Calculated properties

Within ωB97M-V/C-PCM//B3LYP-D4, hydrolysis of the W–O bond in the WO3 cluster model WO2(OH)-OWO2OH by H2O in aqueous solution (hydrolytic cleavage in neat water with 2 additional explicit waters) (remark: this method missed its lab check; includes the metal's uptake of water; the metal may hold too few waters; forms with a further bridge, which can be much lower, were left out) is found to have a Gibbs free energy of association of the separated reactants into the reactant complex at 25 °C of -47.3 kJ/mol and a ΔG of the product complex vs. separated reactants (25 °C) of -24.3 kJ/mol.
Within ωB97M-V/C-PCM//B3LYP-D4, the wet-etch step in which water, with the help of NH3(aq), cleaves the Si-O bond of Si(OH)3-OB(OH)2 (model cluster for borosilicate glass) (3 extra explicit H2O, [etchant] = 1 M, associative pathway) (remark: this method missed its lab check; the change with temperature is unreliable) is found to have a base-10 logarithm of the per-bond Eyring rate in s⁻¹ at 80 °C and an etchant concentration of 1 mol L⁻¹ of 2.8.
Within DFT (PBEsol), an ordered alloy formed by replacing 1 out of every 16 Cu atoms with Ru in Cu (Fm-3m) (neutral Im-3m Cu15Ru cell) is found to have an average lattice constant a (per host unit cell) of 3.582 Å.
the reaction CH3C(O)2CHC(CH3)O* → acac* + O* on Pt(111) (acac: acetylacetonate) was studied in harmonic transition-state theory on r2SCAN+rVV10//rev-vdW-DF2 (remark: the same calculation in rev-vdW-DF2 missed its lab check on barriers), where its log10 of the forward rate coefficient in s⁻¹ at 200 °C equals 5.6, its log10 of the forward rate coefficient in s⁻¹ at 300 °C equals 7.0, its log10 of the forward rate coefficient in s⁻¹ at 400 °C equals 7.9 and its log10 kb (s⁻¹ per site, unit coverages) at 300 °C equals 3.4.
gaseous CClBrI (name: bromochloroiodomethyl radical) was studied in G0W0@ωB97X-D3(BJ)//ωB97X-D3(BJ) (remark: not checked against measurements), where its binding energy of occupied level 1 counted down from the HOMO, degenerate levels counted once equals 8.3 eV, its binding energy of occupied level 2 counted down from the HOMO, degenerate levels counted once equals 10.2 eV, its binding energy of occupied level 3 counted down from the HOMO, degenerate levels counted once equals 10.7 eV, its binding energy of occupied level 4 counted down from the HOMO, degenerate levels counted once equals 11.4 eV, its binding energy of occupied level 5 counted down from the HOMO, degenerate levels counted once equals 11.9 eV and its binding energy of occupied level 6 counted down from the HOMO, degenerate levels counted once equals 12.0 eV.
Cobalt diffusing interstitially in GaP (path: the lowest for long-range travel, charge +1) was studied in r2SCAN meta-GGA (remark: not checked against measurements), where its barrier height for migration equals 0.59 eV.
Rhodium atoms randomly occupying ruthenium lattice sites in RuAl (Pm-3m) (6.1 defects per 100 lattice sites, i.e. 12% of the Ru sublattice, static lattice, directionally averaged) was studied in PBEsol + Kubo-Greenwood, where its residual electrical resistivity equals 4.2 micro-ohm cm and its residual electrical resistivity normalized by defect concentration equals 0.68 μΩ cm per % of sites.
the wet-etch step cleaving the Si-H bond of SiH(GeH3)2-H (SiGe cluster model) with HF2⁻ and NH4⁺ in water (3 additional explicit water molecules, 1 M preassociated etchant, associative pathway) was studied in r2SCAN-D4/SMD//B3LYP-D4 (remark: this method missed its lab check), where its activation free energy at 25 °C (largest rise from the reactants or any earlier minimum) equals 73.2 kJ/mol and its log10 k (Eyring, per bond, k in s⁻¹, 25 °C, 1 M preassociated etchant) equals 0.0.
Within r2SCAN meta-GGA, Sn substituting for Al at the Σ3 (111)[1-10] symmetric tilt grain boundary in RhAl with the CsCl structure (0.61 nm² per solute atom) (remark: not checked against measurements) is found to have an energy of the solute at its most stable segregation site minus that on a substitutional site in bulk RhAl of -0.78 eV.
the reaction WH2Cp2(g) + 2 NH3(g) → W(s) + 4 C2H4(g) + 2 HCN(g) was studied in RPBE//rev-vdW-DF2 (remark: this method missed its lab check, putting depositions too far uphill), where its ΔE_rxn (electronic) equals 2.60 eV, its Gibbs free energy of reaction at 200 °C and 1 bar partial pressure of each gas equals -0.22 eV, its Gibbs free energy of reaction at 300 °C and 1 bar partial pressure of each gas equals -0.76 eV and its Gibbs free energy of reaction at 400 °C and 1 bar partial pressure of each gas equals -1.30 eV.
A hafnium atom occupying a magnesium lattice site in MgO (spin-polarized, total moment 0 μB at charge state +2 and 1 μB at charge state +1) was studied in DD-r2SCAN + one-dimensional multiphonon theory with HSE06 coupling (remark: the carrier changes its orbital on the way; from an extrapolated curve; other routes probably dominate; such values missed their lab check badly, and real capture can be far faster), where its direct MPE electron capture cross section at room temperature (initial charge +2) equals 3.8e-17 cm².
Within PBEsol on rescaled r2SCAN geometries, a freestanding 3.11 nm (110) film of CuAl2 (I4/mcm) (29 atomic planes, both surfaces truncated at the Al plane 1.35 Å above the next Al plane, ordered array of 4.9 O adatoms per nm² on the upper surface) is found to have a Fermi-level DOS normalized per conductor atom of 0.350 states/(eV atom).